DFT results

With PBE0-D3(BJ)//ωB97X-D3(BJ), we obtain for the ionizing collision of an electron with a free AlH(OSiH₃) molecule producing Al(OSiH₃) + H⁺ + 2e (remark: not checked against measurements) a 0 K thermochemical threshold energy of 15.11 eV.
With ωB97M-V//ωB97X-D3(BJ), we obtain for the dissociation of PCl₂(SH)⁻ into PCl(SH) and Cl⁻ in the gas phase (remark: not checked against measurements) a dissociation energy at 0 K of 1.06 eV.
Calculations on the mean line of the regular N atoms inside the electrode in a stack of TiN(111)/a-HfO₂/TiN(111) stack with 5.2 extra O atoms per nm² with PBEsol on r2SCAN geometries (remark: one small model of the interface; the stack has a lower, rebuilt form) yield an RMS deviation of per-atom initial-state N 1s shifts from their mean of 0.02 eV.
With rev-vdW-DF2, we obtain for SiCl₂ on the Sc/Si-terminated ScSi(010) surface (c < a < b setting) (remark: this method missed its lab check) an energy of adsorption (negative = exothermic) of -3.24 eV and a formation energy taking HCl(g), SiH₄(g) and H₂(g) as reference states of -3.43 eV.